crystal; symmetry; system; measured; theory; remark; result
Cu3AsS4; Pmn21; Fe substituting for Cu (site 1 of 2), 1 in 12; -; PET-OMat-S (machine-learned potential); -; substitutional energy 0.19 eV
Ta5W4Al; P4/mmm; (101) surface, 9.6 Å film; -; HSE12s; -; electronic DOS in a window of about ±0.2 eV centered on the Fermi energy 0.566 states/eV per atom
Sc₄IrCu₂Al; R3̄m; -; -; r²SCAN; -; formation energy per atom -0.59 eV atom⁻¹
La₄Pt₃Cu; Pmm2; platinum-site aluminum (site 3 of 3), on 1 of 12 sublattice sites; -; HSE03; -; electronic DOS in a window of about ±0.4 eV centered on the Fermi energy 0.701 states/eV per atom
GaNbO₄; C2/m; gallium-site lead, on 1 of 6 sublattice sites; -; r²SCAN; -; "net magnetic moment of the simulation cell (spin only) 1 μ_B; largest atomic spin magnetic moment 0.190 μ_B"
Y2AuSi2; P4/mbm; (100) surface, 10.2 Å film; -; HSE; doubtful: it includes the strain energy of another functional's geometry; surface energy γ 1.37 J/m²
karrooite (MgTi₂O₅); -; magnesium-site silver, on 1 of 6 sublattice sites; undoped MgTi2O5 (Cmcm): band gap 3.6 eV (298 K); r2SCAN+rVV10; -; "calculated largest Eg near the Fermi energy 1.514 eV; calculated highest occupied to lowest unoccupied eigenvalue gap 0.854 eV"
Ni₂ZnAl₂; P3̄m1; (0001) face, thickness t = 9.7 Å; -; GGA-PBEsol; -; electronic DOS in a window of about ±0.2 eV centered on the Fermi energy 0.455 states/eV per atom
Ti₂V₄Pd₃; Fmm2; -; -; r²SCAN; -; V–neighbour distance averaged over the 14 closest atoms 2.835 Å
Fe₃Co₈Ga₅; R3̄m; -; -; GGA-PBEsol; -; "electronic DOS in a window of about ±0.4 eV centered on the Fermi energy 0.524 states/eV per atom; spin polarization P close to the Fermi level -2.75 %; largest atomic spin magnetic moment 2.764 μ_B"
Y8CTe3S3; R-3m; neutral Y vacancy (3-fold site), 30-atom cell, from the pure elements; -; GGA-PBEsol; -; formation energy E_f 2.12 eV
Ir₇Al; Fm3̄m; neutral iridium vacancy (next to 12 Ir), simulation box of 32 atoms; -; GGA-PBEsol; -; electronic DOS in a window of about ±0.4 eV centered on the Fermi energy 0.773 states/eV per atom
Au; Im3̄m; (311) face, thickness t = 3.4 Å; Au (Fm-3m): mean surface energy 1.39 J/m² (at the melting point); HISS; doubtful: it includes the strain energy of another functional's geometry; surface energy γ 1.10 J/m²
TlAlF₄; C2/c; neutral fluorine vacancy (2-fold site), pure-element reservoirs, 24-atom supercell; -; GGA-PBEsol; -; formation energy E_f 6.57 eV
ordered In₀.₇₅Al₀.₂₅P₀.₇₅As₀.₂₅; R3m; -; -; LDA; -; "calculated largest Eg near the Fermi energy 0.383 eV; calculated highest occupied to lowest unoccupied eigenvalue gap 0.383 eV"
InAl₃BAs₅; R3m; (112̄0) face, thickness t = 7.9 Å; -; HISS; doubtful: it includes the strain energy of another functional's geometry; surface energy γ 0.60 J/m²
Ra₂CaSeO₆; Fm3̄m; -; -; GGA-PBEsol; -; "Poisson's ratio (Hill) 0.257; longitudinal sound velocity vl (polycrystalline) 5.174 km/s; polycrystalline transverse sound velocity 2.959 km/s; Debye temperature from elastic constants 403.9 K"
ordered Cd₀.₆Zn₀.₄S; C2; (100) face, thickness t = 13.4 Å; -; HSE; -; calculated bandgap energy 2.10 eV
Ba₃NiSb₂O₉; P3̄m1; neutral copper interstitial, simulation box of 30 atoms; -; BEEF-vdW; doubtful: the moment doesn't fit the electron count, so bands are partly filled on this k-mesh; "net magnetic moment of the simulation cell (spin only) 3.126 μ_B; largest atomic spin magnetic moment 1.575 μ_B"
BeTl₂GeTe₄; I4̄2m; (001) face, thickness t = 9.8 Å; -; PET-OMat-S (machine-learned potential); -; surface energy γ 0.39 J/m²
RuRh₂Al₃; P4/mmm; neutral rhodium-on-ruthenium antisite, pure-element reservoirs, 24-atom supercell; -; GGA-PBEsol; -; formation energy E_f -1.02 eV
TaSe₂H; R3m; -; -; mBEEF; doubtful: it includes the strain energy of another functional's geometry; formation energy per atom -0.67 eV atom⁻¹
alpha-Bi₂Te₃; -; bismuth-site manganese, on 1 of 14 sublattice sites; -; LDA; -; "net magnetic moment of the simulation cell (spin only) 4 μ_B; largest atomic spin magnetic moment 4.078 μ_B"
Sr₂UNiO₆; Fm3̄m; -; -; GGA-PBEsol; doubtful; "orientationally averaged effective hole mass (harmonic average) 2.139 m_0; largest atomic spin magnetic moment 1.429 μ_B"